First-principles data

At the r²SCAN+rVV10 level, cubic antiperovskite Sr3PN shows an elastic modulus c11 of 132 GPa, an elastic modulus c12 of 17.2 GPa and an elastic modulus c44 of 37.1 GPa. At the DFT (r2SCAN) level, CrPd6Al (Cmmm) shows an elastic modulus c44 of 69.7 GPa, an elastic modulus c55 of 90.4 GPa and an elastic modulus c66 of 91.5 GPa. According to DFT (r2SCAN), Ni5Cu6 (C2/m) has an elastic modulus c11 of 300 GPa, an elastic modulus c12 of 160 GPa, an elastic modulus c13 of 95.9 GPa, an elastic modulus c22 of 240 GPa, an elastic modulus c23 of 160 GPa and an elastic modulus c33 of 306 GPa. At the DFT (r2SCAN) level, MgHf2ZrRh4 (R-3m) (remark: elastically unstable) shows an elastic modulus c11 of 229 GPa, an elastic modulus c12 of 159 GPa, an elastic modulus c13 of 127 GPa, an elastic modulus c33 of 264 GPa, an elastic modulus c44 of 3.4 GPa and an elastic modulus c14 of -36.6 GPa.